Q: What does r2SCAN ΔSCF on r2SCAN+rVV10 geometries give for a surface Si atom (bonded to 4 O, and to F of the adsorbate; 1.5 Å below the adsorbate-free surface's top heavy atom) beside intact adsorbed XeF2 on dried a-SiO2 with strained, exposed Si atoms and 1.4 free OH groups per nm² (coverage 0.69 per nm²) (remark: its lab check passed, but had no case like this; one small patch, and a learned potential made the glass; the surface is metastable, as it has a lower form; at best metastable, as a reacted form is lower)?
A: The Si 2p3/2 XPS binding energy referred to the vacuum level of the surface before adsorption and calibrated to a single measured peak is 109.64 eV, the binding energy offset of the silicon 2p3/2 photoemission peak from the substrate's own peak is 0.83 eV, the initial-state component of the Si 2p3/2 binding energy shift with respect to the substrate line is 1.00 eV and the relaxation contribution to the Si 2p3/2 chemical shift with respect to the substrate peak is -0.17 eV.

Task: estimate the r2SCAN ΔSCF on r2SCAN+rVV10 geometries result for a surface Si atom (bonded to O and 2 Si, and to O of the adsorbate; 1.4 Å below the adsorbate-free surface's top heavy atom) beside reacted MeCHO (inserted into a surface Si-Si bond) on silicon (100) surface (2×1) whose dimers each carry one hydrogen atom and one OH group, with all the groups on the same side of the row (coverage 0.85 per nm²) (remark: other products may be lower).
Answer: Si 2p3/2 XPS binding energy referred to the vacuum level of the surface before adsorption and calibrated to a single measured peak 105.21 eV, binding energy offset of the silicon 2p3/2 photoemission peak from the substrate's own peak 1.64 eV, initial-state component of the Si 2p3/2 binding energy shift with respect to the substrate line 0.88 eV and relaxation contribution to the Si 2p3/2 chemical shift with respect to the substrate peak 0.76 eV